According to r2SCAN, Ga on Al's site near the interface of amorphous Al2O3 on amorphous InGaZnO4 (2.0 Å into the amorphous Al2O3 from interface 2, at a site bonded to 4 O, Fermi level at the VBM of amorphous InGaZnO4, against α-Ga and fcc Al) (remark: one site in one model; not checked against measurements) has a formation energy (charge 0) of 3.12 eV. According to HSE06, an O vacancy in amorphous In2O3 (in cells of 150 atoms) (averaged over 9 sites with 3 In neighbours around the O site, E<sub>F</sub> at the CBM, relative to ½O<sub>2</sub>) (remark: a learned potential made the glass; not checked against measurements; some of its traps are shallow in r2SCAN, and may ionise in a larger cell) has a formation energy (charge 0) of 2.96 eV.